1. AlInS3 (Cmc21): r2SCAN+rVV10 zz component of the In electric-field-gradient tensor in its principal axis system 12.2 ×10²¹ V/m², η of the EFG at In 0.68, In NQCC (absolute value) 228 MHz, highest-frequency In NQR line 36.6 MHz, zz component of the Al electric-field-gradient tensor in its principal axis system 0.86 ×10²¹ V/m², η of the EFG at Al 0.23
2. VAgOF4 (P21/c): r2SCAN meta-GGA Pugh's ductility index (B/G) 2.33, compressional wave velocity 3.06 km s⁻¹, transverse speed of sound 1.60 km s⁻¹, average sound velocity 1.79 km s⁻¹, Debye temperature θ_D 226 K, minimum lattice contribution to the thermal conductivity 0.63 W/(m·K)
3. Sn3CaSr6N2 (Cmmm): r2SCAN meta-GGA bulk elastic modulus 42 GPa
4. Mo14VZr (Cmmm): r2SCAN meta-GGA electronic density of states at the Fermi level N(E_F) 0.52 per eV per atom
5. RuSrF5 (C2/c): r2SCAN meta-GGA average atomic basin volume of strontium from Bader analysis 16.9 Å³, average atomic basin volume of ruthenium from Bader analysis 12.8 Å³, average atomic basin volume of fluorine from Bader analysis 16.4 Å³
6. Sn2Ir2La (I4/mmm): r2SCAN meta-GGA electronic density of states at the Fermi level N(E_F) 0.68 per eV per atom
7. CsCuCl3 (P6122): r2SCAN+U+rVV10 d_NN(Cu–Cl) 2.29 Å, d_NN(Cs–Cl) 3.57 Å
8. PbAuLu (F-43m): r2SCAN meta-GGA d_NN(Au–Pb) 2.90 Å, d_NN(Lu–Au) 2.90 Å
9. Cr2Ni5Rh (Immm): r2SCAN meta-GGA R(450 nm) 60 %, R(550 nm) 64 %, R(633 nm) 65 %, R(650 nm) 65 %
10. PuCaRa2O6 (C2/m): r2SCAN+U d_NN(Pu–O) 2.07 Å, d_NN(Ca–O) 2.32 Å, d_NN(Ra–O) 2.87 Å
11. NpPt3 (P63/mmc): r2SCAN meta-GGA N(E_F) including spin-orbit coupling 0.42 per eV per atom
12. Y3La4 (I4/mmm): r2SCAN meta-GGA spontaneous magnetization 0.030 T, P(E_F) 22 %